First-principles data

tetragonal In1 La1 O1 Se2 (P4/nmm, no. 129), CB electrons by r²SCAN with spin–orbit coupling (remark: The undoped crystal's own electrons and holes change the coefficient by 10 μV/K or more up to 10¹⁸ per cm³ at 900 K, and the second set's often at heavier doping and lower temperature too. Those values hang on the gap, and on giving electrons and holes the same relaxation time. r2SCAN usually makes a gap too narrow. HSE06 gives these bands a gap of 1.59 eV) -> Seebeck coefficient at 600 K (doping 1e+18 per cm³) -600 μV/K, Seebeck coefficient at 600 K (doping 1e+19 per cm³) -402 μV/K, Seebeck coefficient at 600 K (doping 1e+20 per cm³) -213 μV/K, Seebeck coefficient at 600 K (doping 1e+21 per cm³) -103 μV/K
rhombohedral La1 O3 Sc1 (R$\bar{3}$c, no. 167), CB electrons by r²SCAN with spin–orbit coupling -> Seebeck coefficient at 600 K (doping 1e+18 per cm³) -791 μV/K, Seebeck coefficient at 600 K (doping 1e+19 per cm³) -593 μV/K, Seebeck coefficient at 600 K (doping 1e+20 per cm³) -396 μV/K, Seebeck coefficient at 600 K (doping 1e+21 per cm³) -203 μV/K
orthorhombic Cd1 K2 Pb1 (Cmcm, no. 63), CB electrons by r²SCAN with spin–orbit coupling (remark: The undoped crystal's own electrons and holes change the coefficient by 10 μV/K or more up to 10¹⁸ per cm³ at 300 K, up to 10¹⁹ at 600 K and up to 10²⁰ at 900 K, and the second set's often at heavier doping and lower temperature too. Those values hang on the gap, and on giving electrons and holes the same relaxation time. r2SCAN usually makes a gap too narrow. HSE06 gives these bands a gap of 0.36 eV) -> Seebeck coefficient at 600 K (doping 1e+18 per cm³) -94 μV/K, Seebeck coefficient at 600 K (doping 1e+19 per cm³) -153 μV/K, Seebeck coefficient at 600 K (doping 1e+20 per cm³) -202 μV/K, Seebeck coefficient at 600 K (doping 1e+21 per cm³) -68 μV/K
hexagonal As2 Ni1 Zr2 (P6$_{3}$/mmc, no. 194), CB electrons by r²SCAN with spin–orbit coupling (remark: The undoped crystal's own electrons and holes change the coefficient by 10 μV/K or more up to 10²¹ per cm³ at 300 K, up to 10²¹ at 600 K and up to 10²¹ at 900 K, and the second set's often at heavier doping and lower temperature too. Those values hang on the overlap, and on giving electrons and holes the same relaxation time. r2SCAN can close a real gap. HSE06 gives these bands no gap) -> Seebeck coefficient at 600 K (doping 1e+18 per cm³) -31 μV/K, Seebeck coefficient at 600 K (doping 1e+19 per cm³) -31 μV/K, Seebeck coefficient at 600 K (doping 1e+20 per cm³) -32 μV/K, Seebeck coefficient at 600 K (doping 1e+21 per cm³) -40 μV/K
orthorhombic CaCl$_{2}$·2H$_{2}$O (Pbcn, no. 60), holes by r²SCAN with spin–orbit coupling -> Seebeck coefficient at 600 K (doping 1e+18 per cm³) 819 μV/K, Seebeck coefficient at 600 K (doping 1e+19 per cm³) 620 μV/K, Seebeck coefficient at 600 K (doping 1e+20 per cm³) 422 μV/K, Seebeck coefficient at 600 K (doping 1e+21 per cm³) 220 μV/K
orthorhombic Al4 C1 O4 (Cmc2$_{1}$, no. 36), CB electrons by HSE06 with spin–orbit coupling -> Seebeck coefficient at 600 K (doping 1e+18 per cm³) -464 μV/K, Seebeck coefficient at 600 K (doping 1e+19 per cm³) -270 μV/K, Seebeck coefficient at 600 K (doping 1e+20 per cm³) -104 μV/K
TaSe3 (P21/m), electrons by r²SCAN with spin–orbit coupling (remark: The undoped crystal's own electrons and holes change the coefficient by 10 μV/K or more up to 10²⁰ per cm³ at 300 K, up to 10²⁰ at 600 K and up to 10²¹ at 900 K, and the second set's often at heavier doping and lower temperature too. Those values, of which some even have their sign reversed, hang on the overlap, and on giving electrons and holes the same relaxation time. r2SCAN can close a real gap. HSE06 gives these bands no gap) -> Seebeck coefficient at 600 K (doping 1e+18 per cm³) 24 μV/K, Seebeck coefficient at 600 K (doping 1e+19 per cm³) 23 μV/K, Seebeck coefficient at 600 K (doping 1e+20 per cm³) 13 μV/K, Seebeck coefficient at 600 K (doping 1e+21 per cm³) -23 μV/K
BiZnF5 (C2/c), electrons by r²SCAN with spin–orbit coupling -> Seebeck coefficient at 600 K (doping 1e+18 per cm³) -669 μV/K, Seebeck coefficient at 600 K (doping 1e+19 per cm³) -471 μV/K, Seebeck coefficient at 600 K (doping 1e+20 per cm³) -276 μV/K, Seebeck coefficient at 600 K (doping 1e+21 per cm³) -102 μV/K
Sr2CuZn2P3 (P63/mmc), electrons by HSE06 with spin–orbit coupling -> Seebeck coefficient at 600 K (doping 1e+18 per cm³) -640 μV/K, Seebeck coefficient at 600 K (doping 1e+19 per cm³) -444 μV/K, Seebeck coefficient at 600 K (doping 1e+20 per cm³) -256 μV/K, Seebeck coefficient at 600 K (doping 1e+21 per cm³) -107 μV/K
rhombohedral Ba2 Cl1 P1 (R$\bar{3}$m, no. 166), CB electrons by HSE06 with spin–orbit coupling -> Seebeck coefficient at 600 K (doping 1e+18 per cm³) -598 μV/K, Seebeck coefficient at 600 K (doping 1e+19 per cm³) -400 μV/K, Seebeck coefficient at 600 K (doping 1e+20 per cm³) -210 μV/K, Seebeck coefficient at 600 K (doping 1e+21 per cm³) -68 μV/K
Na3BeAlSi2O8 (P21212), electrons by r²SCAN with spin–orbit coupling -> Seebeck coefficient at 600 K (doping 1e+18 per cm³) -493 μV/K, Seebeck coefficient at 600 K (doping 1e+19 per cm³) -298 μV/K, Seebeck coefficient at 600 K (doping 1e+20 per cm³) -124 μV/K
hexagonal Au1 Na1 Te1 (P6$_{3}$/mmc, no. 194), CB electrons by r²SCAN with spin–orbit coupling (remark: The undoped crystal's own electrons and holes change the coefficient by 10 μV/K or more up to 10¹⁹ per cm³ at 300 K, up to 10²⁰ at 600 K and up to 10²⁰ at 900 K, and the second set's often at heavier doping and lower temperature too. Those values hang on the overlap, and on giving electrons and holes the same relaxation time. r2SCAN can close a real gap) -> Seebeck coefficient at 600 K (doping 1e+18 per cm³) -41 μV/K, Seebeck coefficient at 600 K (doping 1e+19 per cm³) -48 μV/K, Seebeck coefficient at 600 K (doping 1e+20 per cm³) -62 μV/K
dolomite-type MgSn(BO$_{3}$)$_{2}$, holes by HSE06 with spin–orbit coupling -> Seebeck coefficient at 600 K (doping 1e+18 per cm³) 875 μV/K, Seebeck coefficient at 600 K (doping 1e+19 per cm³) 677 μV/K, Seebeck coefficient at 600 K (doping 1e+20 per cm³) 478 μV/K, Seebeck coefficient at 600 K (doping 1e+21 per cm³) 280 μV/K
orthorhombic Al1 N1 O1 Zn1 (Pca2$_{1}$, no. 29), holes by r²SCAN with spin–orbit coupling -> Seebeck coefficient at 600 K (doping 1e+18 per cm³) 706 μV/K, Seebeck coefficient at 600 K (doping 1e+19 per cm³) 508 μV/K, Seebeck coefficient at 600 K (doping 1e+20 per cm³) 314 μV/K, Seebeck coefficient at 600 K (doping 1e+21 per cm³) 149 μV/K
orthorhombic Pb1 S3 Zr1 (Pnma, no. 62), CB electrons by r²SCAN with spin–orbit coupling -> Seebeck coefficient at 600 K (doping 1e+18 per cm³) -695 μV/K, Seebeck coefficient at 600 K (doping 1e+19 per cm³) -497 μV/K, Seebeck coefficient at 600 K (doping 1e+20 per cm³) -300 μV/K, Seebeck coefficient at 600 K (doping 1e+21 per cm³) -111 μV/K
monoclinic Cd1 Te3 Zn2 (Cc, no. 9), CB electrons by r²SCAN with spin–orbit coupling -> Seebeck coefficient at 600 K (doping 1e+18 per cm³) -300 μV/K, Seebeck coefficient at 600 K (doping 1e+19 per cm³) -130 μV/K, Seebeck coefficient at 600 K (doping 1e+20 per cm³) -63 μV/K
hexagonal Na1 Nb1 O2 (P6$_{3}$/mmc, no. 194), CB electrons by HSE06 with spin–orbit coupling -> Seebeck coefficient at 600 K (doping 1e+18 per cm³) -780 μV/K, Seebeck coefficient at 600 K (doping 1e+19 per cm³) -582 μV/K, Seebeck coefficient at 600 K (doping 1e+20 per cm³) -385 μV/K, Seebeck coefficient at 600 K (doping 1e+21 per cm³) -197 μV/K
trigonal La1 O6 Sb1 Sn1 (P312, no. 149), CB electrons by r²SCAN with spin–orbit coupling -> Seebeck coefficient at 600 K (doping 1e+18 per cm³) -486 μV/K, Seebeck coefficient at 600 K (doping 1e+19 per cm³) -291 μV/K, Seebeck coefficient at 600 K (doping 1e+20 per cm³) -119 μV/K
orthorhombic Ba2 In1 Te5 Y1 (Cmc2$_{1}$, no. 36), holes by r²SCAN with spin–orbit coupling (remark: The undoped crystal's own electrons and holes change the coefficient by 10 μV/K or more up to 10¹⁸ per cm³ at 900 K, and the second set's often at heavier doping and lower temperature too. Those values hang on the gap, and on giving electrons and holes the same relaxation time. r2SCAN usually makes a gap too narrow. HSE06 gives these bands a gap of 1.14 eV) -> Seebeck coefficient at 600 K (doping 1e+18 per cm³) 562 μV/K, Seebeck coefficient at 600 K (doping 1e+19 per cm³) 366 μV/K, Seebeck coefficient at 600 K (doping 1e+20 per cm³) 187 μV/K, Seebeck coefficient at 600 K (doping 1e+21 per cm³) 50 μV/K
monoclinic P1 Sb1 Sr2 Zn1 (P2$_{1}$/m, no. 11), CB electrons by HSE06 with spin–orbit coupling -> Seebeck coefficient at 600 K (doping 1e+18 per cm³) -644 μV/K, Seebeck coefficient at 600 K (doping 1e+19 per cm³) -447 μV/K, Seebeck coefficient at 600 K (doping 1e+20 per cm³) -252 μV/K, Seebeck coefficient at 600 K (doping 1e+21 per cm³) -87 μV/K
triclinic Ag2 Ba1 S3 Sn1 Te1 (P1, no. 1), CB electrons by HSE06 with spin–orbit coupling -> Seebeck coefficient at 600 K (doping 1e+18 per cm³) -470 μV/K, Seebeck coefficient at 600 K (doping 1e+19 per cm³) -282 μV/K, Seebeck coefficient at 600 K (doping 1e+20 per cm³) -153 μV/K, Seebeck coefficient at 600 K (doping 1e+21 per cm³) -83 μV/K
calcite-type InBO$_{3}$ (R$\bar{3}$c, no. 167), holes by r²SCAN with spin–orbit coupling -> Seebeck coefficient at 600 K (doping 1e+18 per cm³) 811 μV/K, Seebeck coefficient at 600 K (doping 1e+19 per cm³) 613 μV/K, Seebeck coefficient at 600 K (doping 1e+20 per cm³) 415 μV/K, Seebeck coefficient at 600 K (doping 1e+21 per cm³) 219 μV/K
cubic SrF2 (Fm-3m), holes by HSE06 with spin–orbit coupling -> Seebeck coefficient at 600 K (doping 1e+18 per cm³) 937 μV/K, Seebeck coefficient at 600 K (doping 1e+19 per cm³) 739 μV/K, Seebeck coefficient at 600 K (doping 1e+20 per cm³) 540 μV/K, Seebeck coefficient at 600 K (doping 1e+21 per cm³) 343 μV/K
vacancy-ordered double perovskite Cs2PtCl6, hole carriers by r²SCAN with spin–orbit coupling (remark: The holes are so heavy that they may hop rather than move in bands, which the calculation assumes) -> Seebeck coefficient at 600 K (doping 1e+18 per cm³) 766 μV/K, Seebeck coefficient at 600 K (doping 1e+19 per cm³) 567 μV/K, Seebeck coefficient at 600 K (doping 1e+20 per cm³) 368 μV/K, Seebeck coefficient at 600 K (doping 1e+21 per cm³) 162 μV/K
tetragonal As1 Ca4 N1 Se1 (I4mm, no. 107), CB electrons by HSE06 with spin–orbit coupling -> Seebeck coefficient at 600 K (doping 1e+18 per cm³) -479 μV/K, Seebeck coefficient at 600 K (doping 1e+19 per cm³) -284 μV/K, Seebeck coefficient at 600 K (doping 1e+20 per cm³) -117 μV/K
tetragonal Ba2 O7 Sr1 Ti2 (I4/mmm, no. 139), holes by r²SCAN with spin–orbit coupling -> Seebeck coefficient at 600 K (doping 1e+18 per cm³) 853 μV/K, Seebeck coefficient at 600 K (doping 1e+19 per cm³) 655 μV/K, Seebeck coefficient at 600 K (doping 1e+20 per cm³) 456 μV/K, Seebeck coefficient at 600 K (doping 1e+21 per cm³) 258 μV/K
rhombohedral Ca6 O17 P4 Sr1 (R$\bar{3}$m, no. 166), CB electrons by r²SCAN with spin–orbit coupling -> Seebeck coefficient at 600 K (doping 1e+18 per cm³) -522 μV/K, Seebeck coefficient at 600 K (doping 1e+19 per cm³) -325 μV/K, Seebeck coefficient at 600 K (doping 1e+20 per cm³) -145 μV/K, Seebeck coefficient at 600 K (doping 1e+21 per cm³) -35 μV/K
tetragonal Ag2 Cu1 S4 Sb1 (I$\bar{4}$2m, no. 121), holes by r²SCAN with spin–orbit coupling (remark: The undoped crystal's own electrons and holes change the coefficient by 10 μV/K or more up to 10¹⁹ per cm³ at 300 K, up to 10²⁰ at 600 K and up to 10²⁰ at 900 K, and the second set's often at heavier doping and lower temperature too. Those values, of which some even have their sign reversed, hang on the gap, and on giving electrons and holes the same relaxation time. r2SCAN usually makes a gap too narrow. HSE06 gives these bands a gap of 0.68 eV) -> Seebeck coefficient at 600 K (doping 1e+18 per cm³) -52 μV/K, Seebeck coefficient at 600 K (doping 1e+19 per cm³) 17 μV/K, Seebeck coefficient at 600 K (doping 1e+20 per cm³) 236 μV/K, Seebeck coefficient at 600 K (doping 1e+21 per cm³) 135 μV/K
tetragonal S1 Sr5 Te4 (I4/mmm, no. 139), CB electrons by HSE06 with spin–orbit coupling -> Seebeck coefficient at 600 K (doping 1e+18 per cm³) -563 μV/K, Seebeck coefficient at 600 K (doping 1e+19 per cm³) -367 μV/K, Seebeck coefficient at 600 K (doping 1e+20 per cm³) -182 μV/K, Seebeck coefficient at 600 K (doping 1e+21 per cm³) -52 μV/K
Ge3SeS2 (P21/m), electrons by r²SCAN with spin–orbit coupling (remark: The undoped crystal's own electrons and holes change the coefficient by 10 μV/K or more up to 10¹⁹ per cm³ at 900 K, and the second set's often at heavier doping and lower temperature too. Those values hang on the gap, and on giving electrons and holes the same relaxation time. r2SCAN usually makes a gap too narrow. HSE06 gives these bands a gap of 0.88 eV) -> Seebeck coefficient at 600 K (doping 1e+18 per cm³) -506 μV/K, Seebeck coefficient at 600 K (doping 1e+19 per cm³) -322 μV/K, Seebeck coefficient at 600 K (doping 1e+20 per cm³) -170 μV/K, Seebeck coefficient at 600 K (doping 1e+21 per cm³) -101 μV/K
Ba2HfTe2S2 (I4/mmm), holes by HSE06 with spin–orbit coupling -> Seebeck coefficient at 600 K (doping 1e+18 per cm³) 460 μV/K, Seebeck coefficient at 600 K (doping 1e+19 per cm³) 306 μV/K, Seebeck coefficient at 600 K (doping 1e+20 per cm³) 146 μV/K, Seebeck coefficient at 600 K (doping 1e+21 per cm³) 57 μV/K
monoclinic Li2 O3 Ta1 (C2/m, no. 12), CB electrons by r²SCAN with spin–orbit coupling (remark: The undoped crystal's own electrons and holes change the coefficient by 10 μV/K or more up to 10¹⁸ per cm³ at 600 K and up to 10²⁰ at 900 K, and the second set's often at heavier doping and lower temperature too. Those values hang on the gap, and on giving electrons and holes the same relaxation time. r2SCAN usually makes a gap too narrow. HSE06 gives these bands a gap of 1.46 eV) -> Seebeck coefficient at 600 K (doping 1e+18 per cm³) -454 μV/K, Seebeck coefficient at 600 K (doping 1e+19 per cm³) -522 μV/K, Seebeck coefficient at 600 K (doping 1e+20 per cm³) -330 μV/K, Seebeck coefficient at 600 K (doping 1e+21 per cm³) -141 μV/K